Simulation summary

Co(VO)₂(PO₄)₂·4H₂O (P1̄) by r²SCAN+U → K0 80 GPa